DFT results

PBEsol gives substitutional carbon on the indium site (C(In)) in zinc-blende indium phosphide (q = -1, with off-site relaxation of the carbon atom) (remark: rough, as its electronic state depends on the k-points) a C–P distance for the 3 nearest P atoms among the neighbors of C and of its initial site of 1.83 Å and a distance r(C–P) to the 4th nearest P (counting atoms neighbouring C or its site before relaxation) of 3.21 Å.